{"compound": "hydroxylated (101) face of α-cristobalite SiO2 with 4.9 OH nm⁻² present as single silanols", "system": "band of the O-H stretch of OH bonded to Hf (the 2nd highest in wavenumber of 3 such; one mode per cell) at the reacting site before the step Hf-O-H* + HfCl4 → Hf-O-HfCl3* + HCl (earlier: HfCl4 binds at O-H and loses Cl as HCl, then H2O replaces the grafted group's Cl with OH, releasing HCl (three times)), cell covering 1.6 square nanometres", "method": "rev-vdW-DF2", "remark": "not checked against measurements", "infrared band strength per cell for out-of-plane polarisation [km/mol]": 0.6}
{"compound": "amorphous HfO2 surface bearing 6.7 OH groups per nm²", "system": "bis(cyclopentadienyl)dimethylhafnium adsorbed on a full inhibitor layer of acetic acid (bound by AcOH + OH* → C2H3O2* + H2O; 6.7 per nm²), less one molecule per cell,, surface cell area 1.19 nm², p = 10 Pa", "method": "transition-state theory on r2SCAN+rVV10", "remark": "not checked against measurements; one patch of a glass that a learned potential made; with estimated vibrations", "common logarithm of the fraction of sites occupied by the intact molecule at equilibrium at 250 °C, disregarding reactions": -7.7}
{"compound": "Σ41 (338)[1-10] symmetric tilt grain boundary in bcc W", "method": "RPBE", "remark": "the same calculation in r2SCAN missed its lab check", "E_GB [J/m²]": 2.193}
{"compound": "amorphous indium gallium zinc oxide with an atomic ratio of In:Ga:Zn = 1:1:2", "system": "O atom (bonded to 2 In and 2 Zn; 2.71 Å from the defect) at an O vacancy holding one H (charge +1; as H on metal; the missing O was bonded to 1 In, 1 Ga and 2 Zn; nearest metals Zn at 1.9 Å, Zn at 1.9 Å, In at 2.3 Å, Ga at 2.9 Å and Ga at 3.6 Å)", "method": "LAK on r2SCAN geometries", "remark": "such values missed their lab check; a learned potential made the glass", "oxygen-17 quadrupolar coupling C_Q [MHz]": -1.73}
{"compound": "pristine Rh(111)", "system": "C atom (in C6H18N3Sn; bonded to 3 H and N; one of 6 alike) of reacted Sn(NMe2)4 (split into C6H18N3Sn (on Rh) and C2H6N (on Rh)), θ = 1.01 nm⁻²", "method": "r2SCAN on r2SCAN+rVV10 geometries", "remark": "other products may be lower", "ground-state q_Bader(C) [e]": 0.27, "Q_Bader of C (final state, incl. core-hole charge) [e]": -0.80, "Bader electrons gained by the adsorbate upon core-hole creation (overestimates the charge transfer)": 0.61, "max–min spread in initial-state C 1s chemical shifts among like atoms [eV]": 0.29}
{"compound": "short-circuited W(110)/Pca2_1-Hf0.5Zr0.5O2(001)/W(110) heterostructure", "system": "t = 8 cation layers, cation-ordered, W (bcc) strained to lattice-match the film, abrupt monodomain model, P = 0 for cubic fluorite, upper interface with Y on every outermost cation site and 1/2 V_O per site, P down (away from the upper interface)", "method": "r2SCAN+rVV10", "remark": "the same calculation in HSE06 missed its lab check", "n-type Schottky barrier with polarisation pointing away from the interface [eV]": 2.62, "Φ_n (P pointing toward the interface) [eV]": 1.95, "Schottky barrier for holes Φ_Bp (P away from the contact) [eV]": 2.00, "depth of the valence-band maximum below the electrode Fermi level (P toward the interface) [eV]": 2.66}
{"compound": "Re at the Σ11 (332)[1-10] symmetric tilt grain boundary in bcc Mo", "system": "one solute atom per 0.93 nm²", "method": "RPBE", "remark": "only its sign in r2SCAN was checked against measurements", "ΔW_sep per solute atom (Rice-Wang), as-cleaved solute site, negative for embrittlement [eV]": 0.65}
{"compound": "silicon dangling bond back-bonded to one oxygen and two germanium atoms near the interface of HfO2/SiO2 on Si0.75Ge0.25(001) biaxially strained to match silicon", "system": "0.4 Å into the Si0.75Ge0.25 from interface 4, the lower (001) face of Si0.75Ge0.25 against SiO2, total charge 0, reaction: Si-F + H2O → Si-OH + HF", "method": "HSE06", "remark": "one path at one site in one model; the molecule starts bonded to another atom; not checked against measurements", "energy of the reaction's starting structure, taking the isolated uncharged passivated site plus H2O in vacuum as zero [eV]": -1.31}
{"compound": "diamond cubic Si", "space_group": "Fd-3m", "system": "In on Si's site next to interstitial O, charge 0, Cs symmetry", "method": "PBEsol at r2SCAN's lattice", "average distance between the defect O and its 2 neighbouring Si atoms in a supercell of 64 lattice sites sampled at a single k-point [Å]": 1.646}
{"compound": "L12 NaPb3", "method": "r2SCAN + Boltzmann transport with electron-phonon scattering", "remark": "this method missed its lab check on Hall coefficients for a constant mean free path", "low-field ordinary Hall constant at 295 K (positive if hole-like) [×10⁻¹⁰ m³/C]": -0.515, "Hall mobility limited by electron-phonon scattering at T = 295 K [cm2/V·s]": 1.7}
{"compound": "Ge–O bond scission in GeCl3-OGeH3, a molecular model of GeO2, via acidic hydrolysis with H3O⁺ in water", "system": "associative attack at 1 molar etchant, with 3 more water molecules included explicitly", "method": "PBE0-D3(BJ)/SMD//B3LYP-D4", "remark": "this method missed its lab check; the change with temperature is unreliable", "log10 k (Eyring, per bond, k in s⁻¹, 80 °C, 1 M etchant)": 1.0, "log10 k (Eyring, per bond, k in s⁻¹, 160 °C, 1 M etchant)": 1.2}
{"compound": "first transition state in the aqueous cleavage of the Si-N bond of Si(NHSiH3)2F-NHSiH3 (a cluster model of silicon nitride) by HO2⁻ (keeping its O-O bond)", "system": "3 further explicit waters, etchant at 1 mol/L, associative path; at this point: Si-O forms", "method": "ωB97M-V/SMD//B3LYP-D4", "Wiberg index of the scissile Si–N bond to the leaving group": 0.80, "q_IAO(central Si) [e]": 1.82, "q_IAO(leaving N) [e]": -1.19, "Wiberg bond order of the Si–O bond being formed": 0.06}
{"compound": "tungsten cluster (n = 3) on a bare GaN(10-10) substrate", "system": "lowest total energy among the structures sampled, no cluster-surface reaction", "method": "rev-vdW-DF2", "remark": "the same calculation in r2SCAN+rVV10 missed its lab check", "average adatom–adatom binding energy per atom of the cluster, isolated-adatom reference (positive = attractive) [eV]": 0.85, "energy per atom relative to the bulk metal [eV]": 2.92, "average binding energy per atom of the supported cluster, free-atom reference (positive = bound) [eV]": 5.81}
{"compound": "Zn at the coincidence interface of Ru(0001) with N-terminated TiN(111)", "system": "one solute atom per 1.01 nm², matched at 16:13 surface cells, rotated by 13.9°, TiN strained by 0.3% and 0.3%", "method": "r2SCAN", "remark": "not checked against measurements; an idealized interface, with no sites tried inside the TiN", "ΔE_seg (free surface) for a solute moving from a bulk Ru substitutional site onto the TiN fracture surface, negative if bound [eV]": -1.07}
{"compound": "bare Cu2O(111)", "system": "ordered monolayer of the sulfonic acid C6H6O3S (R-SO3H → RSO3* + H*, R = phenyl, H* on a surface anion), 4.84 molecules per nm², 3 per cell", "method": "optB88-vdW on rev-vdW-DF2 geometries", "remark": "not checked against measurements; a non-stoichiometric surface may be more stable; not every molecule is bonded to the surface; protons moved, so the layer isn't quite the equation's product; includes a rearrangement of the surface", "monolayer formation energy per molecule from the uncoated substrate and the vapor (negative values favorable) [eV]": -2.05}
{"compound": "SiH2OC(CH3)(CHC(CH3)(O)) adsorbed on Sc/Si-terminated ScSi(010) (axes c < a < b)", "method": "rev-vdW-DF2", "remark": "this method missed its lab check; the program warned about an electronic state", "energy of formation from CH4(g), H2O(g), SiH4(g) and H2(g) [eV]": 1.88}
{"compound": "Mo adatom on Si-terminated A15 Mo3Si(110)", "system": "bulk-truncated surface, most stable termination", "method": "PBEsol", "remark": "the same calculation in r2SCAN missed its lab check on pure metals' adatoms", "migration barrier along [001] [eV]": 0.70, "activation energy for diffusion along [001] (formation + migration), stoichiometric crystal at 300 °C [eV]": 1.98}
{"compound": "aqueous [Zn(H2O)6]²⁺", "system": "octahedral, singlet", "method": "ωB97M-V/SMD//B3LYP-D4 with no outer waters", "E_HOMO [eV]": -12.048, "energy of the lowest unoccupied molecular orbital (which may be diffuse) [eV]": 0.319, "Gibbs energy of solvation in a continuum solvent [kJ/mol]": -912.2, "dipole moment μ about the centre of mass [D]": 6.14}
{"compound": "Lu-doped wurtzite AlN with Lu on 33.3% of cation sites", "system": "(0001) film, 0% biaxial strain, one Al32Lu16N48 SQS, single-domain", "method": "LDA", "remark": "not checked against measurements", "piezoelectric stress coefficient e33 [C/m²]": 2.35, "piezoelectric stress coefficient e31 [C/m²]": -0.77, "piezoelectric stress coefficient e15 [C/m²]": -0.32, "effective piezoelectric stress coefficient e31,f of a clamped film [C/m²]": -2.22}
{"compound": "pseudomorphic Cu/TaC(100) with a clean substrate surface", "method": "r2SCAN+rVV10", "lattice misfit of the film to the substrate, relative to the film's own fcc (100) (positive = film under tensile strain) [%]": 25.1, "biaxial strain ε vs. bcc (100) at equal volume per atom (tensile > 0) [%]": 11.4}
{"compound": "bare Cu(111) surface", "system": "reaction Ru(tmm)(CO)3 → Ru(tmm)(CO)2* + CO* (Ru(tmm)(CO)3 = tricarbonyl(trimethylenemethane)ruthenium) at a full inhibitor layer of trichloro(propyl)silane (bound by Si(nPr)Cl3 → SiC3H7Cl2* + Cl*; 2.0 per nm²), surface cell area 1.48 nm², p = 10 Pa", "method": "transition-state theory on rev-vdW-DF2//r2SCAN+rVV10", "remark": "not checked against measurements; a spectator ligand has slipped on or left its metal; the inhibitors move aside, over an unknown barrier; the product can fall back, so it assumes a further step that takes 1 s; with estimated vibrations", "log10 of the site-normalised net rate (s⁻¹) at 150 °C, parallel reactions not considered": -33.1, "log10 of the site-normalised net rate (s⁻¹) at 250 °C, parallel reactions not considered": -29.3, "log10 of the site-normalised net rate (s⁻¹) at 350 °C, parallel reactions not considered": -26.7}
{"compound": "amorphous In-Ga-Zn oxide (In:Ga:Zn = 4:2:3)", "system": "Ga atom (bonded to 4 O at 1.81 to 1.90 Å), defect-free, quenched sample 1", "method": "r2SCAN with semicore states", "remark": "such values missed their lab check; a learned potential made the glass; the sign means little, as η is near 1", "⁷¹Ga quadrupole coupling constant (C_Q) [MHz]": -9.3}
{"compound": "polar orthorhombic (space group No. 29) HfO2 co-substituted with La (6.25% of cation sites) and Ce (3.12% of cation sites) plus compensating O-site vacancies (1.56% of O sites)", "system": "at zero stress, single quasirandom Hf29La2CeO63 supercell without domain walls, tensor axes: 1 long axis, 3 along P (P = 0 in fluorite)", "method": "r2SCAN", "remark": "not checked against measurements", "piezoelectric stress coefficient e33 [C/m²]": -1.39, "piezoelectric stress coefficient e31 [C/m²]": -1.69, "piezoelectric stress coefficient e32 [C/m²]": -1.41, "piezoelectric stress coefficient e15 [C/m²]": -0.30, "piezoelectric stress coefficient e24 [C/m²]": 0.58}
{"compound": "RuP3", "space_group": "P-1", "method": "optB88-vdW//rev-vdW-DF2", "remark": "not checked against measurements", "formation energy from the elements (from solid Ru and black phosphorus) [eV per atom]": -0.52}